one-shot HSE06 on r²SCAN+rVV10 orbitals and geometries gives a free-standing (110) film of 8 cation layers cut from tetragonal (P42/nmc) Hf0.5Zr0.5O2 (indexed on a 3.6 × 3.6 × 5.2 Å cell, Hf and Zr in alternate planes, with 2 H2O taken up on each face per 26 Å² cell) (remark: not checked against measurements; it may have no barrier to the lower form; sensitive to the arrangement of H; only metastable; the k-mesh can miss a band edge) an EA (bulk band edge, mean of both faces) of 0.70 eV.
transition-state theory on rev-vdW-DF2//r²SCAN+rVV10 predicts that the reaction O-H* + Ru(tmm)(CO)3 → O-Ru(CO)3(tmm·H)* (Ru(tmm)(CO)3 = tricarbonyl(trimethylenemethane)ruthenium) on disordered RuO2 on Ru(0001) with an OH density of 3.8 nm⁻² (ruthenium native-oxide model) (cell footprint 1.57 nm², gas pressure set to 10 Pa) (remark: this method missed its lab check on sticking probabilities; a lower path may exist; includes a change of the surface's moments; its electronic state is in doubt; one patch of a glass that a learned potential made; the adsorbed molecule has a nearly broken bond; the product can fall back, so it assumes a further step that takes 1 s) has a common logarithm of the net per-site reaction rate in s⁻¹ at 150 °C, competition from other reactions ignored of -3.0, a common logarithm of the net per-site reaction rate in s⁻¹ at 250 °C, competition from other reactions ignored of -4.9, a common logarithm of the net per-site reaction rate in s⁻¹ at 350 °C, competition from other reactions ignored of -6.3 and a common logarithm of the net per-site reaction rate in s⁻¹ at 450 °C, competition from other reactions ignored of -7.4.
rev-vdW-DF2//r²SCAN+rVV10 predicts that the reaction O-H* + SiMe3(NC4H8) → O-SiMe3* + pyrrolidine (first ligand exchange) on α-cristobalite SiO2(101) with single silanols (one OH per surface Si) at 4.9 per nm² (surface cell area 1.63 nm²) (remark: r2SCAN+rVV10 missed its lab check on barriers; a higher saddle may lie on the way; a lower path may exist) has an activation barrier from the adsorbed state of 0.50 eV and a TS energy vs. separated reactants of -0.51 eV.
LAK predicts that NaCl-type lanthanum bismuthide (cell and coordinates from the r²SCAN meta-GGA) (remark: without dispersion, so weakly bound layers or chains may lie too far apart; its Fermi surface is small, so slight doping could change this greatly) has a G/A (ballistic) across (001) of 0.0464 ×10¹⁵ S/m², a G/A (ballistic) across (110) of 0.0480 ×10¹⁵ S/m² and a G/A (ballistic) across (111) of 0.0491 ×10¹⁵ S/m².